Computed values

When Ag at the Σ3 (111)[1-10] symmetric tilt grain boundary in bcc W (dopant on W site, 5.75 dopant atoms/nm²) is calculated with r²SCAN, the closest Ag-W approach is 2.90 Å, the Q_Bader of solute Ag is -0.44 e and the grain boundary expansion relative to the clean boundary, measured along the boundary normal is 0.00 Å.